At the r2SCAN level, Ni2AuSn4 (R-3m) (remark: not checked against measurements) shows an open-sheet share of the Fermi surface area of 90 % and a relative Fermi surface area of closed electron-like pockets of 10 %.